Calculated properties

* amorphous phase of In-Ga-Zn-O with 1:1:2 cation stoichiometry, In atom (with a share of the trapped electrons; neighbours O at 2.10, 2.21, 2.22 and 2.64 Å; nearest metal Zn at 2.60 Å; 1.75 Å from the defect) at an O vacancy with one H 3.1 Å away (charge -1; as H on metal; the missing O was bonded to 2 Ga and 1 Zn; the metals nearest to the vacant site are In at 1.8 Å, Zn at 2.1 Å, Ga at 2.7 Å, In at 3.0 Å and Ga at 3.1 Å): r²SCAN (remark: such values missed their lab check, which had only other elements; a learned potential made the glass; it may ionize in a larger cell; metals trap two of the electrons, and in HSE06 such forms are almost never as stable as charge +1; the sign means little, as η is near 1) ¹¹⁵In nuclear quadrupole coupling constant (C_Q) -306 MHz, quadrupolar asymmetry 0.96
* Na and Y co-doped wurtzite ZnO (16.7% and 16.7% of cation sites, respectively), stress-free, one quasi-random Zn32Na8Y8O48 cell, single domain: HSE06 (remark: not checked against measurements) piezoelectric coefficient e$_{31}$ -0.39 C m⁻², piezoelectric coefficient e$_{15}$ -0.33 C m⁻², e31,f -1.99 C m⁻²